[GGA-PBEsol] K₂MgTiTe₄ in I4̄2m: Θ_D (elastic) = 164.5 K
[r²SCAN] MgTi₂O₅ in Pmmn: formation energy = -3.11 eV atom⁻¹; vs experiment: MgTi2O5 (Cmcm): formation enthalpy -2509.3 kJ/mol (298 K, solution calorimetry)
[optB88-vdW] CaCu₄Bi₂ in R3̄m (remark: doubtful: it includes the strain energy of another functional's geometry): formation energy = -0.09 eV atom⁻¹
[GGA-PBEsol] ordered Al₀.₇₅Ga₀.₂₅P₀.₅As₀.₅ in Amm2, uniaxial strain ∥ [100]: +1.6%: lowest zone-center optical phonon frequency (negative if imaginary) = 73.77 1/cm